DFT results

Within r2SCAN with HSE06 band edges, the ZnO(0001̄)/TiC interface (remark: this method failed its lab check) is found to have a Schottky barrier Φn of -1.02 eV and a Schottky barrier Φp of 3.52 eV. Within r2SCAN+rVV10, the interface between RuAl(110) and Y-ended YB₂(0001) (aluminium diboride type) is found to have a reversible work per unit area to separate the interface into two free surfaces of 3.55 J/m2, a work of adhesion (limited to the metal's work of cohesion) of 3.55 J/m2, an equilibrium contact angle of 72 deg and an interfacial distance of 2.63 angstrom. the WTeSe/MgAl₂Se₄ vdW heterojunction was studied in r2SCAN+rVV10 with HSE06 band edges, where its conduction band offset of WTeSe with respect to MgAl₂Se₄ equals -0.618 eV. Within r²SCAN, the GaP(001)/Al interface is found to have an areal energy density of the interface of 0.34 J/m2.